Computed values

r²SCAN+rVV10 run on Li3VSe2S2 (space group Cmm2, #35) finished: electron band mass = 2.50 m0
DFT-r2SCAN run on Ca4ZrN4 (space group P-1, #2) finished: electron band mass = 0.47 m0
r²SCAN+U run on Na2PbNiO4 (space group P2/m, #10) finished: electron band mass = 0.38 m0
DFT-r2SCAN run on Na6O(PO4)Br (space group F-43m, #216) finished: electron band mass = 0.45 m0
DFT-r2SCAN run on CdMnPa2O8 (space group C2) finished: electron band mass = 6.50 m0
r²SCAN+U run on CeYAl2O6 (space group Imm2, #44) finished: electron band mass = 12.00 m0
DFT-r2SCAN run on SmGdO2Se (space group P3m1, #156) finished: electron band mass = 0.78 m0
r²SCAN+rVV10 run on KSrInCl6 (space group P-31c, #163) finished: electron band mass = 1.00 m0
r²SCAN+rVV10 run on K2AgNpCl8 (space group P2/m, #10) finished: electron band mass = 1.80 m0
DFT-r2SCAN run on BaS2O7 (space group P-1) finished: electron band mass = 0.67 m0
r²SCAN+U run on ScWMoO6 (space group P-31c) finished: electron band mass = 1.50 m0
r²SCAN+U+rVV10 run on NpTiI6 (space group P-31m) finished: electron band mass = 3.80 m0
r²SCAN+rVV10 run on C14H14Cl2Sn (space group C2/c, #15) finished: electron band mass = 3.10 m0
r²SCAN+rVV10 run on Cs2SnI4Br2 (space group C2/m) finished: electron band mass = 0.30 m0
r²SCAN+rVV10 run on CH8N3O3P (space group P2_1, #4) finished: electron band mass = 4.80 m0
DFT-r2SCAN run on TlPd3O4 (space group Fm-3m, #225) finished: electron band mass = 2.80 m0
r²SCAN+rVV10 run on C15H15NO5 (space group P-1) finished: electron band mass = 10.00 m0
DFT-r2SCAN run on aphthitalite (K3Na(SO4)2) finished: electron band mass = 0.52 m0
DFT-r2SCAN run on Zr(C2O4)(OH)2 (space group C2/c, #15) finished: electron band mass = 2.90 m0
DFT-r2SCAN run on Ba8In8O19 (space group Cm) finished: electron band mass = 0.55 m0
DFT-r2SCAN run on Li3Mg2IrO6 (space group C2/m) finished: electron band mass = 3.00 m0
DFT-r2SCAN run on SrZnPdF6 (space group P312, #149) finished: electron band mass = 19.00 m0
r²SCAN+rVV10 run on RbCuHfSe3 (space group P2_1/m, #11) finished: electron band mass = 0.66 m0
DFT-r2SCAN run on SrBi2OsO8 (space group Cmmm, #65) finished: electron band mass = 0.41 m0
r²SCAN+U run on Ti3O4 (space group Fmm2, #42) finished: electron band mass = 0.66 m0
r²SCAN+rVV10 run on CsSrAsSe4 (space group P2_1/m, #11) finished: electron band mass = 0.69 m0
r²SCAN+rVV10 run on Na3TbTm2Te6 (space group C2/m, #12) finished: electron band mass = 0.45 m0
r²SCAN+U run on ZnCr3O(PO4)3 (space group P21/m) finished: electron band mass = 5.20 m0
DFT-r2SCAN run on Sc3VO7 (space group C222_1, #20) finished: electron band mass = 2.20 m0
r²SCAN+rVV10 run on C24H34CoN2O10 (space group P-1) finished: electron band mass = 28.00 m0
r²SCAN+U run on V3O2(BO3) (space group P2_12_12, #18) finished: electron band mass = 3.60 m0
r²SCAN+rVV10 run on NdBr2Cl (space group Cmcm) finished: electron band mass = 1.20 m0